First-principles data

AuYBaSeS2 (space group Cmcm) / r2SCAN+rVV10 / Au–S nearest-neighbor distance 2.46 Å / Au–Se nearest-neighbor distance 2.67 Å / Y–S nearest-neighbor distance 2.81 Å / Ba–Se nearest-neighbor distance 3.18 Å
PaSc3Rb3Te8 (space group R-3m) / r2SCAN+rVV10 / Sc–Te nearest-neighbor distance 2.95 Å / Pa–Te nearest-neighbor distance 3.09 Å / Rb–Te nearest-neighbor distance 3.61 Å
ZnNi4Th2Si3 (space group P-4m2) / r²SCAN / Ni–Si nearest-neighbor distance 2.34 Å / Ni–Zn nearest-neighbor distance 2.38 Å / Th–Ni nearest-neighbor distance 3.09 Å
OsFr5O6 (space group C2/m) / r²SCAN / Os–O nearest-neighbor distance 1.89 Å / Fr–O nearest-neighbor distance 2.89 Å
MgPd4Al3 (space group P4/mmm) / r²SCAN / Pd–Al nearest-neighbor distance 2.63 Å / Mg–Pd nearest-neighbor distance 2.70 Å
BiYSr2O6 (space group Fm-3m) / r²SCAN / Bi–O nearest-neighbor distance 2.06 Å / Y–O nearest-neighbor distance 2.18 Å / Sr–O nearest-neighbor distance 3.00 Å
NaIrIn5 (space group P4/mmm) / r²SCAN / Ir–In nearest-neighbor distance 2.77 Å / first-neighbor distance r(In–In) 3.00 Å / Na–In nearest-neighbor distance 3.22 Å
Co2Ta4N (space group Fd-3m) / r²SCAN / Ta–N nearest-neighbor distance 2.17 Å / Ta–Co nearest-neighbor distance 2.50 Å
PdBi2Ag2O6 (space group C2/m) / r²SCAN / Pd–O nearest-neighbor distance 2.02 Å / Ag–O nearest-neighbor distance 2.06 Å / Bi–O nearest-neighbor distance 2.25 Å
SrCu2Sb2 (space group I4/mmm) / r²SCAN / Cu–Sb nearest-neighbor distance 2.62 Å / Sr–Sb nearest-neighbor distance 3.51 Å
La6Sb2AsTe3 (space group C2/m) / r2SCAN+rVV10 / La–As nearest-neighbor distance 3.05 Å / La–Sb nearest-neighbor distance 3.19 Å / La–Te nearest-neighbor distance 3.24 Å
MnBiO4 (space group Cmmm) / r2SCAN+U / Mn–O nearest-neighbor distance 1.91 Å / Bi–O nearest-neighbor distance 2.11 Å